Simulation summary

## orthorhombic Ni₂Si (Pnma), anti-site disordering, long-range atomic order 0.91, ordered limit 1, random limit 0
r2SCAN on PBEsol geometries results
Fermi-level DOS per atom: 0.45 states/(eV atom)
total energy per atom referenced to the perfect lattice: 0.066 eV atom⁻¹

## the reaction MoON* → MoN* + O* on Mo/N-terminated β-Mo2N(001)
harmonic transition-state theory on r2SCAN+rVV10//rev-vdW-DF2 results
remark: the same calculation in rev-vdW-DF2 missed its lab check on barriers
log10 of the forward rate constant in s⁻¹ at 200 °C: 0.2
log10 of the forward rate constant in s⁻¹ at 300 °C: 2.4
log10 of the forward rate constant in s⁻¹ at 400 °C: 4.0
log10 of the reverse rate coefficient in s⁻¹ per surface site at 300 °C, for unit coverages of the reacting species: 10.2

## interstitial molybdenum within the layer of free-standing single-layer 2H-MoTe₂
rev-vdW-DF2 results
remark: not checked against measurements
binding energy of the free neutral atom to the sheet (positive if bound): 4.58 eV

## one K atom on suspended single-layer 1H-MoS₂ with two adjacent S2 double vacancies, each an empty column
rev-vdW-DF2 on r2SCAN+rVV10 geometries results
remark: not checked against measurements
penetration barrier through the sheet from the landing site: 5.24 eV

## an isolated pair of neutral Mg and Tl atoms, lowest electronic state found, spin-unrestricted
scalar-relativistic r2SCAN results
⟨S**2⟩ at r = 0.6 Å: 0.76
⟨S**2⟩ at r = 0.7 Å: 0.76
⟨S**2⟩ at r = 0.8 Å: 0.76
⟨S**2⟩ at r = 0.9 Å: 3.76
⟨S**2⟩ at r = 1 Å: 3.76
⟨S**2⟩ at r = 1.1 Å: 3.75

## amorphous Si₃N₄ surface with 4.3 NH₂ nm⁻² and 4.3 NH nm⁻², reaction N-H* + HfCl4 → N-HfCl3* + HCl at a full inhibitor layer of butylamine (bound by BuNH2 → C4H11N*; 1.7 per nm²), 10 Pa gas pressure, 1.16 nm² cell
transition-state theory on optB88-vdW//r2SCAN+rVV10 results
remark: not checked against measurements; its edge-sharing tetrahedra may be unusually reactive; no saddle was found; one patch of a glass that a learned potential made; the products lie above the transition state; the slab has a lower form; with estimated vibrations
log10 of the reaction probability at 250 °C: 0.0

## Si substituting for Al at the coincidence interface of Al3Sc(111) with two sheets of graphene, a single solute atom per 0.87 nm², 3:16 in-plane cell ratio, misoriented by 30°, graphene strained 1.8%/1.8%
RPBE+D4 results
remark: not checked against measurements; an idealized interface, with no sites tried inside the graphene
solute segregation energy to the energetically preferred site from a substitutional site in bulk Al₃Sc (negative if bound): -0.46 eV

## MeSH adsorbed on bare Rh(111), adsorbed as the whole molecule, 1.01 per square nanometre
r2SCAN+rVV10 results
remark: at best metastable, as a reacted form is lower in r2SCAN+rVV10
total Bader charge summed over the adsorbate atoms, net of nuclear charge: 0.14 e
adsorbate-induced work function change: -1.10 eV

## amorphous In-Ga-Zn oxide (In:Ga:Zn = 3:1:1), O atom (neighbours Ga at 1.94 Å (which has 4 O), In at 2.07 Å (4 O), In at 2.19 Å (6 O), In at 2.30 Å (6 O)), defect-free, quenched sample 2, 1 eV broadening, energy scale calibrated to ZnO's measured peak
r2SCAN with a full core hole results
remark: not checked against measurements; a learned potential made the glass
O K-edge XAS peak cross-section (1st of 2 peaks): 1.04 Mb
cross section at the 2nd of 2 maxima in the O K-edge NEXAFS: 0.87 Mb

## bixbyite In₂O₃ (Ia-3), mercury incorporated on the indium sublattice, most favourable atomic arrangement for each defect charge
DFT-HSE06 results
remark: the supercell may bias an open shell's anisotropy; not checked against measurements
thermodynamic transition level ε(+1/0) relative to the valence band maximum at a hydrostatic volumetric strain of -1.5%: 0.903 eV
thermodynamic transition level ε(+1/0) relative to the valence band maximum at a hydrostatic volumetric strain of +1.5%: 0.880 eV
defect level (+1/0) above E_v with -2% biaxial strain in the (001) plane, in the energetically preferred orientation: 0.872 eV
defect level (+1/0) above E_v with +2% biaxial strain in the (001) plane, in the energetically preferred orientation: 0.865 eV
CTL (+1/0) from the valence band edge at -1% strain, [110] uniaxial loading, most favourable orientation: 0.931 eV
CTL (+1/0) from the valence band edge at +1% strain, [110] uniaxial loading, most favourable orientation: 0.928 eV

## the reaction NH2N* → NH2* + N* on Ir(211)
RPBE//rev-vdW-DF2 results
activation energy (E_a) relative to the adsorbed reactant state: 0.70 eV

## wurtzite AlN, oxygen in an interstitial position, orientation-averaged, 1E20 defects/cm3, defect charge +1 e, 1 unpaired e⁻, free-carrier scattering not included
HSE06 (partly with r2SCAN force constants) + T-matrix and Boltzmann transport results
remark: the same calculation in r2SCAN missed its lab check on dopants that give free carriers; the defect's scattering is probably a little low; leaves out scattering by the defect's spin or reorientation
κ_ph at T = 200 K: 299 W m-1 K-1
κ_ph at T = 400 K: 138 W m-1 K-1
κ_ph at T = 600 K: 93.1 W m-1 K-1

## amorphous mixed oxide of indium, gallium and zinc in the atomic proportions 3:1:2, In atom (bonded to 6 O; to 5 O without the defect; 2.96 Å from the defect) at interstitial H (charge -1; as a hydroxyl; nearest metals In at 2.6 Å, In at 2.7 Å, In at 3.0 Å, In at 3.0 Å and In at 3.1 Å)
DFT-r2SCAN results
remark: not checked against measurements; a learned potential made the glass; the structure isn't a minimum in HSE06; it may ionize in a larger cell; metals trap two of the electrons, and in HSE06 such forms are almost never as stable as charge +1; includes a lasting rearrangement of the glass; without the cell's charged background, about 0.2 eV higher per unit of positive charge; with the core hole its sign may differ
In 1s binding energy shift in the initial-state approximation, relative to the In mean in the pristine film: -0.09 eV
In 1s BE shift (initial state only, same atom, defective minus pristine): 0.05 eV

## amorphous mixed oxide of indium, gallium and zinc in the atomic proportions 5:1:6, O atom (bonded to 1 In, 1 Ga and 1 Zn; 2.70 Å from the defect) at an O vacancy holding one H (charge -1; as H on metal; the missing O was bonded to 1 In, 1 Ga and 2 Zn; nearest metals Zn at 1.9 Å, Ga at 1.9 Å, In at 2.2 Å, Zn at 2.3 Å and Zn at 3.4 Å)
DFT-r2SCAN results
remark: such values missed their lab check; a learned potential made the glass; it may ionize in a larger cell; metals trap two of the electrons, and in HSE06 such forms are almost never as stable as charge +1
¹⁷O quadrupole coupling C_Q (eQV_zz/h): 3.43 MHz
quadrupolar asymmetry parameter η_Q: 0.62

## In-Ga-O in the amorphous phase (In:Ga at. ratio 1:2), O atom (bonded to 2 In and 1 Ga at 1.83 to 2.13 Å), undefected host, quenched structure no. 1
HSE06 on r2SCAN geometries results
remark: such values missed their lab check; a learned potential made the glass
¹⁷O quadrupole coupling C_Q (eQV_zz/h): 6.11 MHz

## a free-standing (101) film of 10 cation layers cut from polar orthorhombic (Pca21) ZrO2, polar axis c, bare, faces named by its polarization as cut
r2SCAN+rVV10 results
remark: not checked against measurements; the film left that phase as it relaxed, and what it became depends on the search
average bond length d_avg in cation layer 7 counted from the face on the positive side of the polarization: 2.147 angstrom
average bond length d_avg in cation layer 8 counted from the face on the positive side of the polarization: 2.143 angstrom
average bond length d_avg in cation layer 9 counted from the face on the positive side of the polarization: 2.142 angstrom
average bond length d_avg in cation layer 10 counted from the face on the positive side of the polarization: 2.074 angstrom

## monoclinic (P21/c) Hf0.5Zr0.5O2 with Gd on 6.25% of the cation sites and Ta on 6.25% of the cation sites, stress-free, one quasi-random Hf14Zr14Gd2Ta2O64 cell
HSE06 on r2SCAN+rVV10 geometries results
remark: not checked against measurements; 4f levels left out
HOMO energy relative to the polar Pca2_1 phase, anion-aligned: 0.01 eV
conduction band edge relative to that of the polar Pca21 phase, with levels aligned at the anions: -0.17 eV

## amorphous InGaZnO4 of low density (4.75 g/cm³), Ga atom (bonded to 4 O; 3.03 Å from the defect) at interstitial H (charge -1; as a hydroxyl; nearest metals Ga at 2.4 Å, In at 2.5 Å, In at 2.6 Å, In at 2.8 Å and Ga at 3.0 Å)
LAK on r2SCAN geometries results
remark: such values missed their lab check; a learned potential made the glass; it may ionize in a larger cell; metals trap two of the electrons, and in HSE06 such forms are almost never as stable as charge +1; the sign means little, as η is near 1
quadrupole interaction constant C_Q of the ⁷¹Ga nucleus: -21.4 MHz

## cubic BAs, tungsten in an interstitial position
DFT-HSE06 results
remark: a lower state may be missing; spin-orbit coupling matters here, and is left out; less sure for a partly filled d or f shell; a charge may not be stable; this method missed its lab check
transition level ε(2+/1+) measured from the VBM: 0.10 eV
transition level ε(2+/1+) measured down from the CBM: 1.72 eV

## monoclinic HfO₂ (P2₁/c), nitrogen-nitrogen pair (Nᵢ–Nᵢ), most favourable atomic arrangement for each defect charge
DFT-r2SCAN results
remark: not checked against measurements
lowest eigenvalue of the elastic dipole tensor in charge state +2, with the Fermi level at the VBM (positive for lattice expansion): 11.3 eV
intermediate principal value of the elastic dipole tensor (positive = expansive) for charge state +2, Fermi level at the VBM: 20.6 eV
highest principal component of the elastic dipole tensor, P_max (charge state +2, Fermi level at the valence band maximum, positive for expansion of the host): 26.5 eV

## added hydrogen atom in amorphous Ta₃₆Si₁₄N₅₀, not ZPE-corrected, mean across cells
RPBE on rescaled r2SCAN geometries results
remark: not checked against measurements; a cell of the glass isn't fully settled; a learned potential made the glass
solution energy per atom at the most stable site relative to H₂ gas: -0.28 eV

## otherwise H-covered Si(001)-2×1 with rebonded SB steps, reaction GeH2(g) → GeH2* (addition to dangling bonds; the Ge atom bridges the two sites) at two neighbouring rebonded atoms at a step's foot (bare Si and bare Si), 4.73 nm² cell
r2SCAN+rVV10 results
remark: not checked against measurements; its electronic state is in doubt; one of the step's bonds has already formed
pre-reaction adsorption energy, negative when bound: -2.23 eV

## quartz (SiO₂) (P3₂21), vacancy-carbon pair (V_O–C_Si), charge state -1, total spin 1/2, approximate point group C1
PBEsol on HSE06 geometries results
summed spin population Σρ(C): 0.63 electrons
summed spin population Σρ(O): 0.27 electrons
summed spin population Σρ(Si): 0.10 electrons

## Ru (P63/mmc), (3-1-20) surface, unreconstructed, terrace ending in a close pair of planes, vicinal to (10-10), second lowest-energy edge termination in PBEsol, whose least coordinated atom is Ru with 5 neighbours
LDA on rescaled PBEsol geometries results
remark: not checked against measurements
vacuum work function: 4.7 eV
expt.: Ru (hexagonal close packed, P63/mmc): work function 4.71 eV